Computed values

Q: What does optB88-vdW//rev-vdW-DF2 give for the reaction Rh(cod)Cp(g) + 69/2 O3(g) → Rh(s) + 13 CO2(g) + 69/2 O2(g) + 17/2 H2O(g) (cod: 1,5-cyclooctadiene) (remark: this method missed its lab check, putting depositions too far uphill)?
A: The E_elec(products) − E_elec(reactants) is -118.93 eV, the ΔrG at 200 °C, pi = 1 bar for every gas is -132.75 eV, the ΔrG at 300 °C, pi = 1 bar for every gas is -135.75 eV and the ΔrG at 400 °C, pi = 1 bar for every gas is -138.69 eV.